DFT results

According to r2SCAN, trigonal silver gallium aluminum oxide (Ag2GaAlO4) [P-3m1, #164] has an avg. Bader vol. (Ag) of 17.1 Å^3, an avg. Bader vol. (Ga) of 6.8 Å^3, an avg. Bader vol. (Al) of 3.3 Å^3 and an avg. Bader vol. (O) of 11.9 Å^3.
At the r2SCAN level, tetragonal strontium zirconium iridium germanide (Sr2ZrIr4Ge3) [P-4m2, #115] shows an avg. Bader vol. (Sr) of 17.2 Å^3, an avg. Bader vol. (Zr) of 14.3 Å^3, an avg. Bader vol. (Ir) of 24.4 Å^3 and an avg. Bader vol. (Ge) of 16.6 Å^3.
According to r2SCAN+rVV10, CsRb(SeH)2 [Pm] has an avg. Bader vol. (Cs) of 39.5 Å^3, an avg. Bader vol. (Rb) of 31.7 Å^3, an avg. Bader vol. (H) of 9.2 Å^3 and an avg. Bader vol. (Se) of 45.5 Å^3.
According to r2SCAN+rVV10, monoclinic strontium silver tin telluride (SrAgSnTe3) [P21/m, #11] has an avg. Bader vol. (Ag) of 20.8 Å^3, an avg. Bader vol. (Sr) of 20.5 Å^3, an avg. Bader vol. (Sn) of 22.8 Å^3 and an avg. Bader vol. (Te) of 40.6 Å^3.
At the r2SCAN+rVV10 level, monoclinic C9H11ClN6O2 [P21, #4] shows an avg. Bader vol. (C) of 7.5 Å^3, an avg. Bader vol. (H) of 6.0 Å^3, an avg. Bader vol. (O) of 17.9 Å^3, an avg. Bader vol. (N) of 12.4 Å^3 and an avg. Bader vol. (Cl) of 32.4 Å^3.
At the r2SCAN level, monoclinic PbCrSeO6 [C2, #5] shows an avg. Bader vol. (Pb) of 21.6 Å^3, an avg. Bader vol. (Cr) of 6.9 Å^3, an avg. Bader vol. (Se) of 6.5 Å^3 and an avg. Bader vol. (O) of 13.4 Å^3.
At the r2SCAN level, CrFePt2 [I-4m2] shows an avg. Bader vol. (Cr) of 10.0 Å^3, an avg. Bader vol. (Fe) of 10.6 Å^3 and an avg. Bader vol. (Pt) of 18.2 Å^3.
According to r2SCAN+rVV10, SrSnSeS [Pmm2] has an avg. Bader vol. (Sr) of 19.0 Å^3, an avg. Bader vol. (Sn) of 25.5 Å^3, an avg. Bader vol. (Se) of 36.2 Å^3 and an avg. Bader vol. (S) of 31.5 Å^3.
At the r2SCAN level, tetragonal Hf8Al intermetallic [I4/mmm, #139] shows an avg. Bader vol. (Hf) of 21.3 Å^3 and an avg. Bader vol. (Al) of 23.1 Å^3.
At the r2SCAN level, tetragonal Pd5AuZn4 intermetallic [P4/mmm, #123] shows an avg. Bader vol. (Pd) of 16.3 Å^3, an avg. Bader vol. (Au) of 17.8 Å^3 and an avg. Bader vol. (Zn) of 11.1 Å^3.
At the r2SCAN level, cubic Nb6PtAl intermetallic [Pm-3, #200] shows an avg. Bader vol. (Nb) of 16.7 Å^3, an avg. Bader vol. (Pt) of 23.2 Å^3 and an avg. Bader vol. (Al) of 15.2 Å^3.
At the r2SCAN level, cubic hafnium aluminum nitride (Hf6Al6N) [Fd-3m, #227] shows an avg. Bader vol. (Hf) of 17.0 Å^3, an avg. Bader vol. (Al) of 18.1 Å^3 and an avg. Bader vol. (N) of 12.3 Å^3.
According to r2SCAN+U, TaVO4 [Cmmm] has an avg. Bader vol. (Ta) of 9.0 Å^3, an avg. Bader vol. (V) of 8.0 Å^3 and an avg. Bader vol. (O) of 12.4 Å^3.
At the r2SCAN level, tetragonal ZnInGa5 intermetallic [P4/mmm, #123] shows an avg. Bader vol. (Zn) of 16.0 Å^3, an avg. Bader vol. (In) of 20.9 Å^3 and an avg. Bader vol. (Ga) of 19.5 Å^3.
According to r2SCAN+U, rhombohedral thallium nickel rhodium fluoride (Tl2NiRh3F12) [R-3m, #166] has an avg. Bader vol. (Tl) of 34.1 Å^3, an avg. Bader vol. (Ni) of 8.6 Å^3, an avg. Bader vol. (Rh) of 12.9 Å^3 and an avg. Bader vol. (F) of 13.8 Å^3.
According to r2SCAN, cubic rubidium thallium aluminum fluoride (Rb2TlAlF6) [Fm-3m, #225] has an avg. Bader vol. (Rb) of 26.7 Å^3, an avg. Bader vol. (Tl) of 26.1 Å^3, an avg. Bader vol. (Al) of 3.0 Å^3 and an avg. Bader vol. (F) of 15.4 Å^3.